crystal & symmetry & theory & result \\
\hline
Pb$_{7}$SeBr$_{12}$ & R-3 & r²SCAN+rVV10 & mean Bader charge (Pb) 1.16 e; mean Bader charge (Se) -0.98 e; mean Bader charge (Br) -0.60 e \\
K2Cu2HgBr6 & C2/m & r²SCAN+rVV10 & mean Bader charge (K) 0.87 e; mean Bader charge (Cu) 0.50 e; mean Bader charge (Hg) 0.72 e; mean Bader charge (Br) -0.58 e \\
In$_{2}$CrF$_{6}$ & P-1 & r²SCAN+U & mean Bader charge (In) 1.54 e; mean Bader charge (Cr) 1.62 e; mean Bader charge (F) -0.78 e \\
Ca$_{2}$PdZn$_{7}$ & P-4m2 & r2SCAN & mean Bader charge (Ca) 1.41 e; mean Bader charge (Pd) -0.81 e; mean Bader charge (Zn) -0.29 e \\
stillwellite-type BaBPO$_{5}$ & - & r2SCAN & mean Bader charge (Ba) 1.71 e; mean Bader charge (B) 2.45 e; mean Bader charge (P) 3.87 e; mean Bader charge (O) -1.60 e \\
CsRbKI$_{3}$ & P2$_{1}$/m & r²SCAN+rVV10 & mean Bader charge (Cs) 0.82 e; mean Bader charge (Rb) 0.83 e; mean Bader charge (K) 0.82 e; mean Bader charge (I) -0.82 e \\
K$_{3}$Ce$_{2}$EuO$_{6}$ & C2/m & r²SCAN+U & mean Bader charge (K) 0.81 e; mean Bader charge (Ce) 2.11 e; mean Bader charge (Eu) 1.79 e; mean Bader charge (O) -1.41 e \\
TaRh$_{2}$Ir$_{8}$ & C2/m & r2SCAN & mean Bader charge (Ta) 1.77 e; mean Bader charge (Rh) 0.10 e; mean Bader charge (Ir) -0.24 e \\